Computed values

Formula, Symmetry, Theory, Remark, Result
orthorhombic MnSb₄O₆Cl₂, No. 19, HSE, -, sizes of the largest moments within atomic spheres (Mn) 4.21 μB
Y3RuAl3Sn2, P-62m, r²SCAN, -, states at the Fermi level per eV per atom of its element (Y 4d) 0.45; states at the Fermi level per eV per atom of its element (Ru 4d) 0.28; states at the Fermi level per eV per atom of its element (Al 3p) 0.15; states at the Fermi level per eV per atom of its element (Sn 5s) 0.003; states at the Fermi level per eV per atom of its element (Sn 5p) 0.15
triclinic C₂₄H₃₀Cd₂N₂O₁₀, No. 2, r²SCAN+rVV10, -, calculated band gap 4.29 eV
hexagonal TiAl₃C₃, No. 194, r²SCAN, -, daylight through a 10 nm film 57 %; width of hyperbolic range 0.90 eV; mean interband ε2 from 800 to 2500 nm 1.6
orthorhombic YMgSi, No. 62, r²SCAN, -, resistivity times mean free path along worst axis 28.9 ×10⁻¹⁶ Ω m²; spin polarisation of current 6 %
monoclinic Sc₂NiSn, No. 11, r²SCAN, "metallic, and in good metals electrons carry most of the heat", bulk over shear modulus 2.27; longitudinal sound speed 4.91 km/s; transverse sound speed 2.59 km/s; mean sound speed 2.89 km/s; Debye temperature 320 K; minimum lattice thermal conductivity 0.77 W/(m K)
orthorhombic Ca₂NiIrN₂, No. 47, r²SCAN, -, states at the Fermi level per eV per atom of its element (Ca 3d) 0.14; states at the Fermi level per eV per atom of its element (Ni 3d) 0.72; states at the Fermi level per eV per atom of its element (Ir 5d) 0.56; states at the Fermi level per eV per atom of its element (N 2p) 0.29
rhombohedral ordered In₀.₅Al₀.₅Sb, No. 160, r²SCAN+rVV10 shifted to the HSE06 gap, -, calculated onset above band gap 0.10 eV; onset of direct absorption at 10 per μm 2.22 eV; direct absorption at 589 nm 6.9 per μm; efficiency of an ideal solar cell 0.5 μm thick by direct absorption 29.4 %